DFT results

Within r2SCAN, Sc3PdGa5 in P-62m is found to have a ⟨V_Bader⟩(Sc) of 11.8 Å³, a ⟨V_Bader⟩(Pd) of 21.7 Å³ and a ⟨V_Bader⟩(Ga) of 19.8 Å³. Within r2SCAN, MgPt6Al in P4/mmm is found to have a ⟨V_Bader⟩(Mg) of 4.9 Å³, a ⟨V_Bader⟩(Pt) of 18.2 Å³ and a ⟨V_Bader⟩(Al) of 5.1 Å³.